Simulation summary

Calculations on BaY4Ca (P4/mmm) with DFT-PBEsol yield a bulk modulus of 27 GPa.
Calculations on AuHf2B2 (Cmmm) with PET-OMAD-S (machine-learned potential) yield a bulk modulus of 172 GPa.
Calculations on AlInRb2S4 (P2/m) with DFT-PBEsol yield a bulk modulus of 52 GPa.
With DFT-PBEsol, we obtain for Ag2PtHf (I4/mmm) a bulk modulus of 169 GPa.
Calculations on BeZn3SeTeS2 (Pmm2) with DFT-HSE06 yield a bulk modulus of 66 GPa.
With DFT-HSE06, we obtain for Sc6Cu4AlIn (I4/mmm) a bulk modulus of 85 GPa.
Calculations on Bi4Te4SeS (P2/m) with rVV10 yield a bulk modulus of 34 GPa.
Calculations on ZnCuNiSr (R3m) with PET-OMat-S (machine-learned potential) yield a bulk modulus of 54 GPa.
Calculations on Rb5HBr3F (Cm) with DFT-PBEsol yield a bulk modulus of 13 GPa.
With PET-OMat-S (machine-learned potential), we obtain for CuPdRhZr (Pmmm) a bulk modulus of 170 GPa.
Calculations on LiBiSSe (R3m) with DFT-PBEsol yield a bulk modulus of 44 GPa.
Calculations on PtZr2S4Se2 (P3m1) with rVV10 yield a bulk modulus of 41 GPa.
Calculations on InMnV (I4mm) with DFT-HSE06 yield a bulk modulus of 170 GPa.
With DFT-PBEsol, we obtain for Zn3Sr2Ge (R-3m) a bulk modulus of 49 GPa.
With DFT (LDA), we obtain for Rb2KAt3 (P-3m1) a bulk modulus of 14 GPa.
Calculations on TiSiO4 (Cmmm) with PET-OMAD-S (machine-learned potential) yield a bulk modulus of 247 GPa.
Calculations on SnTiSe4 (P222_1) with PET-MAD-S 1.6 (machine-learned potential) yield a bulk modulus of 14 GPa.
With DFT-PBEsol, we obtain for RuTaLiGe (F-43m) a bulk modulus of 191 GPa.
With DFT-HSE06, we obtain for Ga2Ru2YC (P4/mmm) a bulk modulus of 176 GPa.
With MACE-MPA-0 (machine-learned potential), we obtain for In3Zn2 (P-3m1) (remark: doubtful: it relaxed to a cell whose proportions differ from the given one's by over 8%) a bulk modulus of 36 GPa.
With DFT-HSE06, we obtain for Bi2Mg2O7 (C2/m) a bulk modulus of 86 GPa.
Calculations on Zn2Pb3SeSTe3 (Cm) with DFT-r2SCAN yield a bulk modulus of 24 GPa.
Calculations on Ga2PtRh3 (P-3m1) with DFT-PBEsol yield a bulk modulus of 231 GPa.
Calculations on Hf3Ru2Au (P4/mmm) with DFT-PBEsol yield a bulk modulus of 189 GPa.